Computed values

compound & space group & case & functional & theoretical band gap [eV] & experiment \\
\hline
AuAsTe(010) surface & Cm & thickness t = 6.0 Å & HSE03+SOC & 0.15 & - \\
Ag$_5$Se$_2$S & Imm2 & - & v2-sregTM & 0.00 & - \\
tetragonal zirconia & - & - & HSE12 & 6.27 & band gap = 5.8 eV (tetragonal) \\
Ni$_3$Si$_4$(010) surface & C2/m & thickness t = 5.4 Å & HSE06 & 0.00 & - \\
Rh$_2$ZnGe(110) surface & Fm$\bar{3}$m & thickness t = 4.2 Å & PBEsol & 0.00 & - \\
Pt5Au4 & I4/mmm & - & HSE06 & 0.00 & - \\
Ru2CoNi2Al5 & P4/mmm & - & PBEsol+DMFT & 0.00 & - \\
CsBr$_3$ (cesium tribromide) & Pnma & - & WC & 2.26 & - \\
Cs$_2$PbSbH & P2$_1$/m & - & HISS & 0.86 & - \\
Rb4OBr2 & I4/mmm & (001) surface, 8.5 Å film & PBEsol & 0.96 & - \\
V$_3$WCr(001) surface & C2/m & thickness t = 5.8 Å & PBEsol & 0.00 & - \\
CuIn$_2$AsS$_2$(100) surface & I$\bar{4}$m2 & thickness t = 8.1 Å & HSE12 & 0.91 & - \\
InAl4Sb5 & I-4m2 & - & HISS+SOC & 1.60 & - \\
Nb$_3$AsP$_2$(010) surface & Fdd2 & thickness t = 14.3 Å & HSE06 & 0.17 & - \\
CaInF6 & Fm-3m & - & LDA & 0.00 & - \\
Co$_2$Ni$_3$Cu & P4/mmm & - & LDA & 0.00 & - \\
NbPd4 & I4/m & (100) surface, 6.2 Å film & LDA & 0.00 & - \\
Al$_2$B$_2$N$_3$As & Cm & - & optB88-vdW & 0.00 & - \\
ordered Mg$_{0.5}$Zn$_{0.5}$Se(010) surface & Pna2$_1$ & thickness t = 8.2 Å & r²SCAN+rVV10 & 3.06 & - \\
BaZn2Si2 & I4/mmm & (100) surface, 6.7 Å film & HISS+SOC & 0.00 & - \\
Cu₄Cd₂Ge₂SeSTe₆ & Cm & - & HSE06 & 0.79 & - \\
tetragonal thallium monosulfide & I4/mcm & - & SCAN & 0.80 & band gap = 0.9 eV \\
TaNiAl$_2$(110) surface & P4/mmm & thickness t = 4.0 Å & TASK & 0.00 & - \\
SrPtAgGa$_2$(100) surface & P4/nmm & thickness t = 4.4 Å & r²SCAN+SOC & 0.00 & - \\